Q: What does hybrid DFT (HSE06) give for K₃BAs₂ (C2/c, No. 15)?
A: The computed Eg is 2.10 eV.

Q: What does DFT (PBEsol) give for NaBa₂TcH₆ (P3̄m1, No. 164)?
A: The mean atomic volume is 15.3 Å^3/atom.

Task: estimate the vdW-DF3-opt2 result for IrO₂ (P4₂/mnm, No. 136).
Answer: ρ 11.60 g/cm³, decomposition energy (negative if stable) -196 meV/atom and electronic density of states at the Fermi level N(EF) 0.48 per eV per atom
In the lab, it shows a density of 11.66 g/cm³ (tetragonal).

Q: What does r²SCAN+rVV10 give for RhTeCl (C2/m, No. 12)?
A: The electron density-of-states effective mass is 1.87 m₀, the effective electron mass mn* in the direction of lowest mass is 0.45 m₀, the effective electron mass mn* in the direction of largest mass is 0.82 m₀, the energy of the next band above the CBM at the same k-point, relative to the CBM is 0.56 eV, the hole DOS mass is 2.82 m₀ and the hole effective mass in the lightest direction is 0.68 m₀.

Q: What does r²SCAN+rVV10 give for TlPt2Se3 (P-3m1)?
A: The formation energy is -0.50 eV per atom.

Task: estimate the r²SCAN, from the optical spectrum result for Zr₂MoRu (Fm3̄m, No. 225) (wavelength: 633, thickness: 10).
Answer: Drude plasma frequency 7.11 eV

Task: estimate the Boltzmann equation in r²SCAN result for Al₂WO₆ (P3̄1m, No. 162) (temperature: 300).
Answer: Tr(κL)/3 (r2SCAN, T = 300 K) 22.5 W m-1 K-1, minimum principal component of κph(300 K) from the BTE at the r²SCAN level 20.98 W m-1 K-1, anisotropy factor κ_lat(max)/κ_lat(min) at T = 300 K from the BTE with the r2SCAN meta-GGA 1.21, average relative linewidth ⟨Γ/ω⟩ at 300 K from the r2SCAN phonon Boltzmann equation 0.9 % and Wigner coherence term as a fraction of the total lattice thermal conductivity at 300 K (r2SCAN, Boltzmann transport) 2 %

Q: What does DFT (r2SCAN) give for Tc₂FeP₄ (Cm, No. 8)?
A: The ρ is 6.49 g/cm³, the E_coh per atom is 4.87 eV per atom and the electronic density of states at the Fermi level N(EF) is 0.36 per eV per atom.

Task: estimate the r²SCAN+rVV10 result for Ca₂ThP₂Br₂ (R3̄m, No. 166).
Answer: hole effective mass in the lightest direction 0.77 m₀, hole DOS mass 2.73 m₀, splitting between the top two valence bands at the VBM 0.00 eV, minimum VB1–VB2 splitting over states near the VBM 0.00 eV and abs(Ev↑ − Ev↓) 0.00 eV

Task: estimate the PBEsol with the coupling to phonons result for BaSr (Pm3̄m, No. 221).
Answer: electronic specific heat coefficient γ 5.82 mJ/(mol K²)

Task: estimate the HSE06+D3 result for ordered In₀.₂₅Ga₀.₇₅Te (R3m, No. 160).
Answer: mean atomic volume 29.9 Å^3/atom

Q: What does r²SCAN+rVV10 give for SrSnF₄ (P4/nmm, No. 129)?
A: The ρ is 5.10 g/cm³, the decomposition energy (negative if stable) is 15 meV/atom and the E_coh per atom is 4.85 eV per atom.

Task: estimate the r²SCAN+rVV10 result for LiGaH₄ (P2₁/c, No. 14).
Answer: mean atomic volume 8.6 Å^3/atom

Q: What does r²SCAN, averaged at 300 K give for Bi12SnO20 (I23)?
A: The avg. mh* is 1.35 m₀.

Q: What does DFT (r2SCAN) give for CaTi₃N₄ (R3̄m, No. 166)?
A: The net spin moment is 0.00 μB per atom.

Q: What does r²SCAN+rVV10 give for Cs2GeS3 (C2/m)?
A: The formation energy is -1.16 eV per atom.

Task: estimate the rev-vdW-DF2 result for TlSnClF2 (Amm2).
Answer: formation energy -1.75 eV per atom

Task: estimate the DFT (PBEsol) result for NaSbTe₂ (R3̄m, No. 166).
Answer: thermal pressure coefficient at 300 K (PBEsol) 2.03 MPa/K

Q: What does r²SCAN+rVV10 give for Th₂NiAs₂Po₄ (Amm2, No. 38)?
A: The bandwidth of hyperbolic dispersion is 1.45 eV, the metric chroma (C*) is 5, the lightness L* is 74, the a* is 2, the colour coordinate b* is 4 and the smallest principal value of ħω_p is 0.75 eV.

Task: estimate the hybrid DFT (HSE06) result for Na₂PtH₆ (Fm3̄m, No. 225).
Answer: computed Eg^dir 5.45 eV

Task: estimate the r²SCAN, of the electrons alone, at long wavelengths result for LuGaF6 (R-3).
Answer: optical index n 1.451 and birefringence 0.007

Q: What does r²SCAN, averaged at 300 K give for CaY₂H₄O₂ (I4/mmm, No. 139)?
A: The avg. mh* is 0.43 m₀.

Q: What does r²SCAN+rVV10 give for Ba₂As (I4/mmm, No. 139)?
A: The bandwidth of hyperbolic dispersion is 0.44 eV, the metric chroma (C*) is 5, the lightness L* is 64, the a* is -1, the colour coordinate b* is -5 and the smallest principal value of ħω_p is 0.50 eV.

Task: estimate the DFT (r2SCAN) result for Ti2VB4 (Imm2).
Answer: intrinsic resistivity at 300 K 13.1 μΩ·cm